[DFT-PBEsol] La4PdZn (P4/mcc): density of states N(E) averaged over approximately EF ± 0.4 eV = 1.330 states/eV per atom
[SevenNet-0 (machine-learned potential)] Ga2S2Te (I41md), Ta_Ga defect, 1 in 16: energy of substitution = 0.1 eV
[DFT-HSE06] Ti3Ru4Al(100) surface (I4/mmm), 10.7 Å film: calculated band gap Eg = 0.0 eV
[DFT-r2SCAN] In2SnGeGa2Te6 (Amm2): formation energy from the elements = -0.2 eV atom⁻¹
[DFT-HSE06] Mo6CoAg (Pm-3), Pt substituting for Ag, 1 in 4 (remark: doubtful): net spin magnetisation per cell = 12.19 μB
[WC] B2AsP (P-4m2): V/N = 13 Å³ per atom
[DFT-r2SCAN] Fe6CoGe (P4/mmm), Al_Co defect, 1 in 4: density of states N(E) averaged over approximately EF ± 0.4 eV = 0.585 states/eV per atom, spin polarisation near the Fermi level = -43.43 %, net spin magnetisation per cell = 68.14 μB, largest local spin magnetic moment μ_spin = 2.827 μB
[DFT-PBEsol] Hf2TaTiO8 (C222): magnetic moment = 0.1 μB/atom
[BEEF-vdW] BaTa2O6 (barium metatantalate) (P-31m), (11-20)-oriented surface, 5.3 Å film: calculated Eg^dir = 4.347 eV [experimental value: bulk BaTa2O6 (tetragonal, P4/mbm): band gap = 3.8 eV]
[PBEsol+DMFT] Y2RhGa3(10-10) surface (P63/mmc), 4.7 Å film: largest paramagnetic-state d-shell local moment at long times = 0.079 μB, maximum equal-time d-shell moment = 1.212 μB, quasiparticle mass enhancement = 1.026
[MACE-MPA-0 (machine-learned potential)] LaYAu4(101) surface (P4/mmm), 10.4 Å film: specific surface energy = 0.9 J/m2
[rVV10] ZrS2I2 (C2/m), neutral I_S defect (site 1 of 2), 30-atom cell: net spin magnetisation per cell = 1 μB, largest local spin magnetic moment μ_spin = 0.432 μB
[DFT-r2SCAN] TiSnPt2Se8 (C2/m), neutral Pt-on-Se antisite (site 3 of 4), 24-atom cell, from the pure elements (remark: doubtful: it includes the strain energy of another functional's geometry): formation energy E_f = 1.2 eV
[DFT-HSE06] Mn2Ga2S5 (P-3m1), neutral V_S defect (6-fold site), 36-atom cell, from the pure elements (remark: not the ground state; doubtful: it includes the strain energy of another functional's geometry): formation energy E_f = 3.8 eV
[DFT-PBEsol] Ti6Sn2O (Fm-3m): density of states N(E) averaged over approximately EF ± 0.4 eV = 1.110 states/eV per atom
[SCAN+rVV10] CaBi2O6 (P-31m): harmonic average of the effective mass of holes over crystal directions = 3.666 m_0